Computed values

PBEsol ΔSCF on r²SCAN+rVV10 geometries gives a surface In atom (bonded to 5 O; 1.5 Å below the adsorbate-free surface's top heavy atom) beside the adsorbed product of the step O-InMe2* + H2O → O-InMe(OH)* + CH4 (earlier: InMe3 binds at O-H and loses Me as CH4) on hydroxylated (111)-oriented slab of bixbyite In2O3 with 3.4 bridged OH groups per nm² (θ = 0.56 nm⁻²) (remark: its lab check passed, but had no case like this; its calibration, in a metal, may not carry over; the product may have lower forms) an In 3d5/2 core ionization energy (relative to the vacuum level of the surface with no adsorbate, calibrated using one experimental peak) of 448.67 eV.